Simulation summary

PBEsol on HSE06 geometries run on m-ZrO₂, Ca_Zr defect, charge -1, spin 1/2, about C1 symmetry, nucleus: O with 2 Zr at 2.12 to 2.22 Å and 1 Ca at 2.28 Å, with the most spin (remark: this charge is never the stable one) finished: isotropic ¹⁷O hyperfine coupling a = -18.3 MHz, axial ¹⁷O hyperfine coupling b (A∥ = a + 2b) = -82.3 MHz, quadrupole coupling eQVzz/h of ¹⁷O = -9.51 MHz, net spin on the atom (in its Voronoi cell) = 0.571 electrons